Simulation summary

Cu₁₀Au₂In₃Bi (Pmmm, #47) | MACE-MPA-0 (machine-learned potential) (remark: without LO-TO splitting) | highest zone-center phonon frequency: 189 cm-1
Cu₃Ta₁₃ (Amm2, #38) | r²SCAN | density of states within about 0.4 eV of the Fermi level: 0.865 states/eV per atom
NaAlSiS₄ (I-4, #82) | HSE06 | volume: 24 Å³/atom
La₂NiPtO₆ (P2₁/c, #14), FM state | r²SCAN | formation energy: -2.4 eV/atom
NaCa₃Ta₄N₈ (R-3m, #166) | PBEsol | density of states within about 0.4 eV of the Fermi level: 0.287 states/eV per atom
zinc-blende ZnPo | HSE06 | calculated smallest direct gap: 0.413 eV
C₄H₈N₂O₂Se (P-1, #2), -1% (010) biaxial strain | DD-r2SCANH | calculated smallest direct gap: 5.029 eV
CdHg3Se4 (R3m) | LDA | volume: 29 Å³/atom
Ta₂AuAl (I4/mmm, #139) | vdW-DF3-opt1 | volume: 17 Å³/atom
InSH (Pm, #6), uniaxial strain ∥ [001]: -2% | rev-vdW-DF2 | calculated smallest direct gap: 1.775 eV
Ag₄Au₅Zn (P2/m, #10) | optB88-vdW (remark: doubtful: it includes the strain energy of another functional's geometry) | formation energy: -0.1 eV/atom
BaCaBi (P4/nmm) | HSE06 | bulk modulus: 22 GPa
CsYMnCl₆ (P-31c, #163) | BLYP (remark: doubtful: it includes the strain energy of another functional's geometry) | formation energy: -2.1 eV/atom
cubic GaN, uniaxial strain ∥ [110]: -1.6% | GFN1-xTB (tight binding) | energy relative to the unstrained cell: 1.514 meV/atom | uniaxial stress, positive in tension: -2.356 GPa
Co₆RhNi (Pmm2, #25) | MGGAC | calculated band gap: 0.0 eV
SrPbZnSb₂ (Cmc2₁, #36) | PBEsol | density of states within about 0.2 eV of the Fermi level: 0.086 states/eV per atom
Al₆Si₅ (R-3c, #167), at a pressure of 10 GPa | PBEsol | mean electron effective mass: 0.21 m_e
MgTi₃Ir₄ (R-3m, #166) | r²SCAN | formation energy: -0.9 eV/atom
CsTlMg₂Sb₂ (P-3m1, #164) | r²SCAN | volume: 34 Å³/atom
TiPdGe (P-62m), +2.4% uniaxial strain along [0001] | r²SCAN | density of states within about 0.2 eV of the Fermi level: 0.540 states/eV per atom | energy relative to the unstrained cell: 3.492 meV/atom | uniaxial stress, positive in tension: 2.733 GPa
Ir₂Sb₅O₁₂ (C2/m, #12), lattice parameters set to Ir₂Bi₅O₁₂ values | MS1 | calculated band gap: 0.0 eV
ZrW4Se10 (P-3m1) | rSCAN | density of states within about 0.4 eV of the Fermi level: 0.428 states/eV per atom
CaZn₅Se₆ (C2/m, #12) | PBEsol | formation energy: -0.7 eV/atom
ordered Mo₀.₇₅W₀.₂₅Se₂ (Pm, #6) | r2SCANh (remark: doubtful: it includes the strain energy of another functional's geometry) | energy relative to the R3m order: 0.750 meV/atom